We ran RPBE on a single Cu adatom on the Fe(100) surface and found that its minimum adatom–Fe distance in the ground-state adsorption geometry is 2.53 Å, its adatom z coordinate at its ground-state site, with the clean surface's topmost atom at z = 0 is 1.63 Å, its q_Bader at the most stable adsorption site is -0.27 e and its absolute Hirshfeld spin moment of the adatom at its most stable site is 0.20 μB.